RuCl(CO)3 on the Al-terminated (100) surface of RuAl was studied in rev-vdW-DF2 (remark: some starts fell apart, so it may be short-lived), where its minimum bond length from adsorbed-species ruthenium to surface aluminum equals 2.47 Å, its nearest-neighbour distance from adsorbate Ru to surface Ru equals 3.12 Å, its minimum bond length from adsorbed-species carbon to surface ruthenium equals 2.10 Å, its minimum bond length from adsorbed-species carbon to surface aluminum equals 2.13 Å, its minimum bond length from adsorbed-species oxygen to surface aluminum equals 2.05 Å and its minimum bond length from adsorbed-species chlorine to surface aluminum equals 2.28 Å.